Computed values

Formula	Space group	System	Functional	Lowest ω_opt(Γ) (< 0 if imaginary) [cm^-1]
WP2	Cmc21	+2% biaxial strain in the (100) plane, other dimensions held	MACE-MPA-0 (machine-learned potential)	80.46